Compound, System, Functional, Remark, Change in the ferromagnetic slab's spin moment on coating [μB per molecule]
pristine Co(0001), "ordered monolayer of the thiol C11H25NS (R-SH → RS* + ½ H2, R = 11-aminoundecyl), surface density 4.76 molecules per nm², 1 in each cell", r2SCAN+rVV10 on rev-vdW-DF2 geometries, not checked against measurements; uncertain by about 0.2 μB, 0.0